Simulation summary

Measurements on HgF2 (Fm-3m) find a = 5.54 Å (fluorite type). HgF$_2$ [Fm-3m] was studied in r2SCAN, where its cell length a equals 5.561 Å, its density equals 9.216 g/cc, its average nearest-neighbor distance equals 2.408 Å, its shortest F–X distance (X in the first shell) equals 2.408 Å and its longest F bond length in the first coordination shell equals 2.408 Å. AlBNP [P3m1] ([1-100] axis strained uniaxially by -0.5%) was studied in PBEsol, where its cell length a equals 3.144 Å, its c equals 5.309 Å, its density equals 3.015 g/cc, its average nearest-neighbor distance equals 1.764 Å, its shortest B–X distance (X in the first shell) equals 1.593 Å and its longest B bond length in the first coordination shell equals 1.593 Å. In the lab, Zr2Ni (I4/mcm) at ambient pressure shows a density of 7.234 g/cm³ (single crystal, 293 K). In the lab, Zr2Ni (I4/mcm) at ambient pressure shows a = 6.477, c = 5.241 Å. Zr$_2$Ni [I4/mcm] (under 6 GPa) was studied in PBEsol, where its cell length a equals 6.343 Å, its c equals 5.055 Å, its density equals 7.876 g/cc, its average nearest-neighbor distance equals 2.637 Å, its shortest Ni–X distance (X in the first shell) equals 2.528 Å and its longest Ni bond length in the first coordination shell equals 2.692 Å. Within PBEsol, ScInGaN$_3$ [P3m1] ((0001) in-plane biaxial strain of +1.5%) is found to have a cell length a of 3.211 Å, a c of 7.571 Å, a density of 6.670 g/cc, an average nearest-neighbor distance of 2.221 Å, a shortest Ga–X distance (X in the first shell) of 2.186 Å and a longest Ga bond length in the first coordination shell of 2.196 Å. B$_2$NP [I-42d] ((110) in-plane biaxial strain of +1%) was studied in PBEsol, where its cell length a equals 4.120 Å, its c equals 8.151 Å, its density equals 3.198 g/cc, its average nearest-neighbor distance equals 1.710 Å, its shortest N–X distance (X in the first shell) equals 1.636 Å and its longest N bond length in the first coordination shell equals 1.646 Å. In experiments on Be (hcp, P63/mmc) at ambient pressure, a = 2.286, c = 3.584 Å. In experiments on Be (α, P63/mmc) at ambient pressure, the density is 1.85 g/cm³. Within PBEsol, Be [P6$_3$/mmc] (under 2.5 GPa) is found to have a cell length a of 2.238 Å, a c of 3.543 Å, a density of 1.948 g/cc, an average nearest-neighbor distance of 2.192 Å, a shortest Be–X distance (X in the first shell) of 2.192 Å and a longest Be bond length in the first coordination shell of 2.238 Å. Measurements on RuO2 (P42/mnm) find a = 4.52, c = 3.12 Å (C4 (rutile) type) and a density of 6.97 g/cm³ (tetragonal, relative density). RuO$_2$ [P4$_2$/mnm] was studied in r2SCAN, where its cell length a equals 4.480 Å, its c equals 3.107 Å, its density equals 7.087 g/cc and its average nearest-neighbor distance equals 1.934 Å. Within PBEsol, Ga$_2$AlPSb$_2$ [I-4m2] is found to have a cell length a of 4.173 Å, a c of 17.78 Å, a density of 4.730 g/cc and an average nearest-neighbor distance of 2.530 Å.